Crystal, Symmetry, System, Method, Remark, Formation energy [eV/atom], observed
MgNi4O9, "P2/c, no. 13", -, DFT (r2SCAN), -, -0.94, -
GeS0.375Se0.625, "Pnma, no. 62", statistically disordered mixed crystal, r2SCAN+rVV10, -, -0.23, -
V3Si0.25Sn0.75, "Pm-3n, no. 223", statistically disordered mixed crystal, DFT (r2SCAN), -, -0.21, -
Cu2CdSiSe1.5S2.5, Pmn21, random alloy, DFT (r2SCAN), -, -0.57, -
Ni4SrO8, "R-3m, no. 166", -, r2SCAN+U, -, -1.26, -
CoLuC, "P42/mmc, no. 131", -, DFT (r2SCAN), -, -0.39, -
MnPd0.75Ni0.25, P4/mmm, random alloy, DFT (r2SCAN), -, -0.45, -
Y0.5Sc0.5Ni4As2, P42/mnm, random alloy, DFT (r2SCAN), -, -0.63, -
Bi1.5Fe0.5S3, "P1, no. 1", statistically disordered mixed crystal, r2SCAN+rVV10, "The cell didn't keep the structure that is given, since its atoms moved up to 1.2 Å from their sites, so its values are those of a distorted form", -0.39, -
gold(II) sulfate, "P-1, no. 2", -, r2SCAN+rVV10, -, -0.88, -
SbAs2, "C2/m, no. 12", -, r2SCAN+rVV10, -, 0.04, -
Nb3Te0.25Ga0.75, "Pm-3n, no. 223", statistically disordered mixed crystal, DFT (r2SCAN), -, -0.24, -
BaSr2Ir, Cm, -, r2SCAN+rVV10, -, -0.12, -
monoclinic LaTaO4, P21/c, -, DFT (r2SCAN), -, -3.52, -
Sr2Co0.5Ca0.5WO6, P-1, random alloy, r2SCAN+U, -, -2.83, -
3R-MoSe2, R3m, -, r2SCAN+rVV10, -, -0.75, "MoSe2 (P63/mmc): formation enthalpy = -234.4 kJ/mol, or -0.8098 eV/atom (298 K, fluorine combustion calorimetry)"